Simulation summary

According to MS-B86bl, neutral As on the In site (As$_\text{In}$) (site 4 of 5) in Al1 As6 In5 in C2, No. 5 (36-atom cell, μ$_{i}$ = μ$_{i}$(pure element)) (remark: doubtful: it includes the strain energy of another functional's geometry) has an E$_{f}$ of 1.7 eV.